First-principles data

1. Hf7Ca2O16 in R-3, No. 148: DFT-r2SCAN maximum zone-center phonon frequency without the nonanalytic correction 799 cm-1, scattering efficiency S of the strongest band at Raman shifts from 120 to 400 cm⁻¹ 48.1 10⁻⁹ per cm and steradian, integrated intensity of the strongest Raman peak between 120 and 400 cm⁻¹ relative to the whole spectrum 14 %, Raman efficiency summed over all non-longitudinal modes between 120 and 400 cm⁻¹ 240.7 10⁻⁹ per cm and steradian
2. RhHfLa in P4/nmm, No. 129: the Boltzmann equation for a metal (r2SCAN, scaled by Ziman's formula, with PBEsol's spin-orbit correction) ρph(77 K) from Ziman's formula (r2SCAN, with any SOC correction) 8.53 μΩ·cm
3. Y2ScN3 in P-3m1: Slack's formula on r2SCAN's elastic constants lattice thermal conductivity at 300 K from the Slack model 67.3 W/m·K
4. GaSiTe in R-3m: DFT-r2SCAN EPC constant λ at an n-type doping level of 0.05 electrons/atom (r2SCAN) 0.45, α²F-weighted log-average phonon energy from r2SCAN with 0.05 excess electrons per atom 13.9 meV, anisotropic Tc at a doping of 0.05 electrons per atom (r2SCAN) 1.3 K, r2SCAN superconducting transition temperature at a doping of 0.05 electrons per atom 1.0 K
5. YZn2SbO6 in R3: DFT-r2SCAN formation energy from the elements -2.12 eV/atom
6. In3Se2S2 in C2/m, No. 12: G0W0 from r2SCAN hot-electron lifetime at 2 eV (G0W0) 4.2 fs, G0W0 electron inelastic scattering length at 2 eV 1.8 nm, G0W0 electron inelastic scattering length at 5 eV 1.2 nm, hot-hole lifetime at 2 eV (G0W0) 11.2 fs, hot-hole inelastic mean free path λh at 2 eV from one-shot GW 3.5 nm
7. NbCo2B in Pnma: DFT-r2SCAN (remark: the magnetic order is undecided) magnetic moment per atom 0.00 μB/atom
8. chalcopyrite-type LiPN2: DFT-r2SCAN r2SCAN electronic dielectric constant 3.99
9. Sc2MoO6 in P42/mnm: strained cells' levels (r2SCAN, without spin-orbit coupling) deformation potential constant E1 for electrons 1.0 eV
10. Sr2ZnGe2OS6 in P-421m: r2SCAN+rVV10 incompressibility 52 GPa
11. CoYGe2 in Cmcm, No. 63: DFT-r2SCAN volume 17.5 Å³ per atom
12. FeNdGe2 in P2_1/m, No. 11: DFT (LDA) incompressibility 123 GPa
13. Ti4Al3 in P6/mmm, (11-20) surface: DFT-r2SCAN E_vac − EF 4.44 eV
14. MgS in F-43m: r2SCAN, of the electrons alone, at long wavelengths optical anisotropy Δn 0.000, refractive index 1.940; vs measured: MgS (halite structure, Fm-3m): refractive index 2.27 (at 589 nm)
15. Ti7Fe13O30 in P1, No. 1: r2SCAN+U formation energy from the elements -2.31 eV/atom
16. MgY2S3(10-11) surface in P-3m1, No. 164: DFT-r2SCAN surface energy γ 0.80 J/m^2
17. FeSmSrO4(110) surface in I4mm, No. 107: DFT-r2SCAN (remark: may be polar) surface energy γ 1.76 J/m^2
18. Nb6Ca3O11 in P-3m1, No. 164: a fit to the RPA's screening (on r2SCAN's bands) screening wavenumber 1.41 Å⁻¹
19. cubic Na3SbSe4 in I-43m: DD-r2SCANH with spin-orbit coupling DD-r2SCANH minimum direct gap minus fundamental gap 0.00 eV
20. Y4Pt3Ga in Pm: DFT-r2SCAN density 9.32 g/cc, formation energy with respect to competing phases 23 meV/atom, DOS at the Fermi level 0.61 per eV per atom
21. ilmenite magnesium metastannate: r2SCAN+rVV10 κL along a at 300 K (BTE, r2SCAN) 15.05 W/m·K, lattice contribution to the thermal conductivity along b at 300 K (Boltzmann transport, r2SCAN meta-GGA) 15.05 W/m·K, κL,c(300 K) from DFT (r2SCAN) + phonon BTE 14.22 W/m·K, MFP below which phonons contribute 50% of κ_lat at 300 K (r²SCAN, BTE) 101.7 nm, lattice contribution to the thermal conductivity at 300 K (directional average, single isotope per element, r2SCAN + BTE) 15.15 W/m·K, four-phonon (4ph) share of scattering among the phonons responsible for heat transport at 300 K from the Peierls–Boltzmann equation in r2SCAN 3.3 %; vs measured: MgSnO3 (phase not stated): thermal conductivity 0.0761 W/(cm K) (317.3 K, bulk density 5.18 g/cm3, water absorption 0.26%), thermal conductivity 0.0808 W/(cm K) (321.7 K, bulk density 5.18 g/cm3, water absorption 0.26%)
22. WSc3O7 in C222_1, No. 20: r2SCAN+U formation energy from the elements -3.31 eV/atom
23. KZnCO3F in P-6c2, No. 188: DFT-HSE06 calculated minimum direct band gap 6.33 eV
24. Pd13Se2 in P-1: DFT-r2SCAN density 11.04 g/cc, formation energy with respect to competing phases 39 meV/atom, cohesive energy per atom 3.97 eV/atom, DOS at the Fermi level 0.81 per eV per atom